HgSbF6 [P4_2/mcm], 121Sb Mössbauer spectroscopy
functional: r2SCAN
Sb isomer shift relative to InSb: 9.30 mm/s
quadrupole coupling eQV_zz at the Sb site: -0.55 mm/s
Sb-site Vzz: 1.26 ×10²¹ V/m²
antimony electric field gradient (EFG) asymmetry parameter: 0.15

Ag2SbTe3 [Immm], 121Sb Mössbauer spectrum
functional: r²SCAN+rVV10
Sb isomer shift relative to InSb: -4.26 mm/s
quadrupole coupling eQV_zz at the Sb site: 2.44 mm/s
Sb-site Vzz: -5.57 ×10²¹ V/m²
antimony electric field gradient (EFG) asymmetry parameter: 0.11

Rh2CrSb [I4/mmm], 121Sb Mössbauer spectroscopy
functional: r2SCAN
Sb isomer shift relative to InSb: 3.15 mm/s
quadrupole coupling eQV_zz at the Sb site: 0.13 mm/s

Rb3AcSb2O6 [P-3m1], 121Sb Mössbauer spectroscopy
functional: r2SCAN
Sb isomer shift relative to InSb: 0.58 mm/s
quadrupole coupling eQV_zz at the Sb site: 13.41 mm/s
Sb-site Vzz: -30.6 ×10²¹ V/m²
antimony electric field gradient (EFG) asymmetry parameter: 0.00